With CCSD(T)//ωB97X-D3(BJ), we obtain for the gas-phase dissociative electron attachment e⁻ + GeEtCl3 → GeCl3⁻ + C2H5 (remark: not checked against measurements) an Eth (thermochemical, 0 K) of -0.49 eV. Calculations on Ge incorporated on the Y sublattice (Ge_Y) in C-type O3Y2 (Y site with 6 O ligands, mean bond length 2.28 Å, net spin moment 0 μB when the charge is +1 and 1 μB when it is 0) with DD-r²SCAN (remark: one charge is never the lowest (negative U); the carrier changes its orbital on the way; one vibration describes it poorly; from an extrapolated curve; such barriers missed their lab check, and real ones can be far lower) yield a classical electron capture barrier at charge +1 from the configuration coordinate diagram of 0.02 eV and a Marcus electron-capture barrier, q = +1 of 0.04 eV. Calculations on the band of the Si-O stretch of OH bonded to Si (mixed with the motion of the slab's own bonds; 3 modes per cell) at the reacting site after the step Al-O-H* + HfCl4 → Al-O-HfCl3* + HCl (earlier: AlMe3 monomer binds at O-H and loses Me as CH4, then H2O replaces the grafted group's Me with OH, releasing CH4 (twice)) on hydroxylated α-cristobalite SiO2(101) (single silanols, 4.9 OH/nm²) (cell covering 1.6 square nanometres) with r²SCAN+rVV10 (remark: not checked against measurements; the product may have lower forms) yield an infrared band strength per cell for out-of-plane polarisation of 120 km/mol. With r²SCAN+rVV10, we obtain for the ligand transfer F* + SiHCl(CH3)2 → Cl* + SiHF(CH3)2, which hands Cl to a top Zr atom (originally bonded to 6 F) on amorphous ZrF4 (simulation cell with a 1.39 nm² cross-section parallel to the surface) (remark: one site of one small amorphous model) a Cl-Zr separation at the saddle point (bond formed in the reaction) of 2.49 Å, a Si-F separation at the saddle point (bond formed in the reaction) of 1.94 Å, a Si-Cl separation at the saddle point (bond broken in the reaction) of 2.52 Å, a F-Zr separation at the saddle point (bond broken in the reaction) of 2.06 Å and a lower bound on the barrier's imaginary frequency along the reaction coordinate at the transition state of 169 cm-1. Calculations on Si on Ga's site next to a vacancy of Ga in zinc-blende GaP in F-43m (charge 0, Cs symmetry, local vibrational mode: the 4th highest of 4, mostly of atoms other than the defect's Si, in a phonon gap) with r2SCAN meta-GGA (remark: its lab check passed, but had no case like this; the ground state's spin is unsure; a nearby empty level may soften the modes too much) yield a harmonic frequency ω of 276 cm-1 and a harmonic frequency with the defect's ²⁸Si replaced by ³⁰Si of 275 cm-1. With optB86b-vdW, we obtain for monolayer GaSe on a polar monolayer of α-In2Se3-type Al2Se3 (1×1 on 1×1 cells, the polar layer strained to fit, the polar layer's dipole away from GaSe, which lies on its sixfold side) (remark: not checked against measurements) a valence band edge Ev of GaSe referenced to the vacuum level beneath the polar layer of -4.122 eV, a conduction band offset of GaSe relative to the polar layer of 0.920 eV and a GaSe CB edge vs. vacuum below the polar layer of -2.275 eV. Calculations on the reaction O-H* + Ti(OiPr)4 → O-Ti(OiPr)3* + iPrOH (first ligand exchange) on hydroxylated monoclinic HfO2(-111) with 2.3 terminal OH, 2.3 bridging OH and 2.3 H2O per nm² (cell cross-section 1.31 nm² parallel to the surface) with transition-state theory on rev-vdW-DF2//r²SCAN+rVV10 (remark: r2SCAN+rVV10 missed its lab check on barriers; a higher saddle may lie on the way) yield a log10 of the rate constant in s⁻¹ from the adsorbed state at 100 °C of 6.0, a log10 of the rate constant in s⁻¹ from the adsorbed state at 200 °C of 7.4, a log10 of the rate constant in s⁻¹ from the adsorbed state at 300 °C of 8.4 and a log10 of the rate constant in s⁻¹ from the adsorbed state at 400 °C of 9.0. With HSE06 on r²SCAN geometries, we obtain for heavily doped AlP (F-43m) with 3.12% substitution of Al by Cd ([Cd] = 7.6×10²⁰ cm⁻³) (neutral dopants on a regular lattice, r2SCAN cell of the dopant-free crystal, SOC off) (remark: this method missed its lab check) a computed band-gap change ΔEg for jellium hole doping of the pure host to the same carrier concentration of 0.005 eV, a hole optical mass in the jellium-doped pure host at equal carrier density of 0.613 mₑ and an unscreened ħω_p (undoped host, same hole concentration in jellium) of 1.31 eV. With r²SCAN+rVV10, we obtain for a bilayer of GaSe-type GaInS2 (S-In-Ga-S from the bottom) on HfSe2 sliding from AbC AccA to AbC BaaB stacking (registry given bottom first, anions in caps, strained to a shared lattice constant a) (remark: not checked against measurements) a unit cell length a of 3.728 Å, a HfSe2 layer biaxial strain of -0.54 %, a biaxial strain of the GaSe-type GaInS2 (S-In-Ga-S from the bottom) layer of 0.51 %, a magnitude of the electrostatic potential step across a lone GaSe-type GaInS2 layer on this lattice of 0.381 V, a change in the electrostatic potential jump, upper minus lower vacuum of -44.7 mV and a switchable 2D polarisation (half the magnitude of the change in vertical dipole per unit area) of 0.198 pC/m. Calculations on the reaction Si-O + NH3 → Si-NH2 + H-O of one molecule with one Si-O bond in a-ZrSiO4 (at one 1.64 Å bond picked for a low transition state, with the attacked Si bonded to 4 O, and the leaving O to 1 Si and 2 Zr at angles of 100° and 137° to the bond, before the molecule comes) with r²SCAN+rVV10 (remark: a learned potential made the glass) yield a Bader charge on the attacked Si atom of 3.23 e and a Bader effective charge of the departing O atom of -1.49 e. With PBEsol on rescaled r²SCAN geometries, we obtain for a pair of substitutional tungsten atoms on the Cu sublattice of Cu in Fm-3m (108-site supercell, pair separation 3.64 Å, lattice-site separation 3.57 Å, 4 common host neighbors) (remark: the same calculation in r2SCAN missed its lab check on indium's pairs in Cu and Ag; the interaction reaches far, so further shells and periodic images may matter) a binding energy (positive for attraction) of 0.113 eV. Calculations on an O vacancy with added H and F near the interface of orthorhombic Hf0.5Zr0.5O2(100) on amorphous SiO2 (within orthorhombic-phase Hf0.5Zr0.5O2 at a distance of 0.7 Å from interface 1) with r2SCAN meta-GGA (remark: one site in one model; a metastable level in HSE06; the same calculation in HSE06 missed its lab check) yield a thermodynamic transition level (-1/-2) with respect to the valence band maximum of orthorhombic Hf0.5Zr0.5O2 of 4.33 eV.